Simulation summary

We ran GGA-PBEsol on tellurium disulfide in P-3m1 (remark: doubtful: it includes the strain energy of another functional's geometry) and found that its total-energy difference E − E_P212121 is -134.7 meV/atom.